Crystal, Space group, System, Method, Remark, Result
AuAlSiO4, "I-4, No. 82", -, LDA, without LO-TO splitting, maximum zone-center phonon frequency (no LO-TO splitting) 969 cm⁻¹
NaHgSe, "C2/m, No. 12", -1% axial strain in the [001] direction, HSE06, -, electron effective mass m* 0.34 mₑ
Fe4CoNi15, P4/mmm, -, PBEsol, -, DOS near E_F (about ±0.4 eV) 0.991 states/eV per atom; spin polarisation in the vicinity of the Fermi level -64.05 %; largest local magnetic moment (spin contribution) 2.870 Bohr magnetons
CrPt2Sn, "Fm-3m, No. 225", -, r2SCAN, not the ground state, magnetization M 1.0 Bohr magnetons per atom
Ta3WB3, "R3m, No. 160", -, PBEsol, -, calculated bandgap energy 0.0 eV
Cd3SnS3Se, "P4/mmm, No. 123", -, WC, -, calculated bandgap energy 0.0 eV
IrCo2PtSi4, "Pmmm, No. 47", -, PBEsol+DMFT, -, largest long-lived d-shell local moment in the paramagnetic state 0.359 Bohr magnetons; largest unscreened (instantaneous) d-shell local moment 1.380 Bohr magnetons; quasiparticle mass enhancement factor m*/m_b 1.504
Cs2NiBr5, "P4/mmm, No. 123", -, HSE06, doubtful, hole effective mass m_h* harmonically averaged over directions 1.257 mₑ
Pt2Cu3Au3, P2/m, -, MN12-L, -, DOS near E_F (about ±0.2 eV) 0.380 states/eV per atom
RuPt3GeSi3, "R3, No. 146", -, MACE-MPA-0 (machine-learned potential), without LO-TO splitting, maximum zone-center phonon frequency (no LO-TO splitting) 238 cm⁻¹
W4Cr9, "R-3m, No. 166", -, r²SCAN+rVV10, doubtful: the reference from which the result counts may be unsound, formation energy from the elements 0.3 eV/atom
Y2RePt3Si4, "P-4m2, No. 115", biaxially strained by +1.5% in the (001) plane, v2-sregTM, -, calculated bandgap energy 0.0 eV
Ge2Hg2S3Te, Cm, -, PBEsol, -, calculated density 7.129 g/cc; average distance from each atom to its closest neighbor 2.514 angstrom; a-axis length 13.17 angstrom; cell parameter along the b axis 3.972 angstrom; unit cell dimension c 7.042 angstrom; β (conventional cell) 103.2 °
ordered MgS0.625Se0.25Te0.125, "P3m1, No. 156", -, PET-OMat-S (machine-learned potential), -, single-crystal elastic constant C44 14.46 GPa; Poisson's ratio (Voigt–Reuss–Hill average) 0.340; polycrystalline longitudinal elastic wave velocity v_l 5.178 km s⁻¹; transverse elastic wave velocity in the polycrystal 2.550 km s⁻¹; Debye temperature Θ_D from the average sound velocity 290.3 K
Zn3Al2S5Se, "R3, No. 146", -, r²SCAN+rVV10, -, hole effective mass m_h* harmonically averaged over directions 1.271 mₑ
Cs2NaP, "P63/mmc, No. 194", -, PBEsol, -, single-crystal elastic constant C13 8.06 GPa; single-crystal elastic constant C33 5.13 GPa; single-crystal elastic constant C44 9.49 GPa; Poisson's ratio (Voigt–Reuss–Hill average) 0.225; polycrystalline longitudinal elastic wave velocity v_l 2.150 km s⁻¹; transverse elastic wave velocity in the polycrystal 1.281 km s⁻¹
Ba2NiAl, "R3m, No. 160", constrained to the Ba2PtAl lattice, r2SCAN, -, DOS near E_F (about ±0.2 eV) 1.117 states/eV per atom; mean Fermi velocity ⟨v_F⟩ 2.644 10⁵ m/s
Sr2Pd4As3, "I-4m2, No. 119", at 6 gigapascals, r2SCAN, -, DOS near E_F (about ±0.2 eV) 0.408 states/eV per atom
Cs2CrClBr5, I4mm, spins ferromagnetic, AM05, -, magnetization M 0.2 Bohr magnetons per atom
MgSnPAs, "I212121, No. 24", -, PBEsol, -, electron effective mass m* 0.09 mₑ
BePb5S4Te2, P3m1, -, r2SCAN, -, calculated bandgap energy 0.9 eV
MnMgGe, "I4mm, No. 107", -, r2SCAN, -, magnetization M 1.0 Bohr magnetons per atom
YReNi4, "F-43m, No. 216", -, r2SCAN, -, calculated density 10.44 g/cc; average distance from each atom to its closest neighbor 2.560 angstrom; a-axis length 6.872 angstrom; mean Re-site bond distance (CN = 16) 2.879 angstrom
RuCo4NiTi2, "R-3m, No. 166", -, PET-OMat-S (machine-learned potential), -, bulk modulus B_0 176 GPa